When Sn3Si7 in R3m is calculated with MS-B86bl, the formation energy from the elements is 0.16 eV per atom.